DFT results

compound, space group, theory, net magnetic moment μ [μB per atom]
CdPo, "F-43m, no. 216", r²SCAN, 0.00